formula & case & theory & remark & energy to move that N into the electrode [eV] & number of electrons that the defect gives the bottom electrode's own atoms (Bader) & number of electrons that the defect gives the top electrode's own atoms (Bader) & Bader charge of the moved N [e] & depth of the moved N past the electrode's first metal plane [Å] \\
\hline
short-circuited Pt(111)/wurtzite Al0.67Sc0.33N(0001)/Pt(111) capacitor & 8 cation planes thick, ordered alloy with zigzag chains of the rarer cation, fcc Pt strained to fit the film, abrupt single-domain model, polarized from bottom to top, with one N moved from the film's outermost layer into the electrode at the bottom interface, one per 55 Å², neutral cell & r2SCAN+rVV10 & not checked against measurements; an electrode reconstructed & 1.98 & 0.76 & 0.06 & -0.68 & 1.58 \\